r²SCAN+U run on LiMnVO4 (Cmcm), (010) surface finished: adsorption energy of H2O on a metal or metalloid ion = -1.06 eV, adsorption energy of NH3 on a metal or metalloid ion = -1.07 eV, adsorption energy of H2O on a metal or metalloid ion less that of NH3 = 0.01 eV